DFT results

Hf2 Ir2 Rh5 Sb7 Ta4 (C2), (421) facet by r2SCAN (remark: may be polar) -> surface energy σ 1.7 J/m2
Nb2GeC MAX phase (P6_3/mmc), (0001) facet by RPBE -> energy of adsorption of CO (GGA-RPBE) -2.03 eV